DFT results

TaNb5N10 in Cm | r2SCAN meta-GGA | theoretical energy band gap: 1.13 eV
CaZrS3 in Pnma, (010) surface, 5.5 Å film | HSE06@PBE | theoretical energy band gap: 2.92 eV
ordered chalcopyrite zinc tin diphosphide | DFT (PBE) | theoretical energy band gap: 1.03 eV [measured: band gap = 1.45 eV (chalcopyrite, 300 K, direct, undoped)]
Mo2O12TeW in P4 | HSE06 hybrid DFT | theoretical energy band gap: 1.79 eV